the reaction MoCp(CO)* → Mo(Cp)* + CO* on Mo(321) was studied in rev-vdW-DF2 (remark: this method puts whole depositions too far uphill), where its reaction energy relative to isolated adsorbed species, without coadsorbate interactions equals 0.47 eV.

Within rev-vdW-DF2//r²SCAN+rVV10, the etch step (*Ge)2SiF2 → the surface without it + SiF2(g) (SiF2 leaving; once the site has reacted with 1 F2; Ge in place of two of the site's Si neighbours) on Si(100)(2×1)-F, one F atop each dimer atom (in-plane supercell area: 1.18 nm2) (remark: r2SCAN+rVV10 missed its lab check on desorption) is found to have a reaction energy including product desorption of 2.21 eV and an energy to desorb the gaseous product of 0.45 eV.